According to r2SCAN-D4/SMD//B3LYP-D4, Si-H scission in the SiGe cluster model SiH(GeH$_3$)$_2$-H by H2O, assisted by H$_3$PO$_4$, in water (3 further explicit waters, etchant at 1 mol/L, direct path with no adduct) (remark: this method missed its lab check) has a Gibbs free energy of the reactant complex relative to the separated reactants at 25 °C of 27.0 kJ mol⁻¹, a Gibbs energy of activation Δ‡G from separated reactants (silicon–oxygen bond formation, silicon–hydrogen bond cleavage and 4 hydrogen transfers, T = 25 °C) of 120.2 kJ mol⁻¹ and a relative free energy of the product complex (PC) at 25 °C, with the sum of the isolated reactants set to zero of -26.5 kJ mol⁻¹.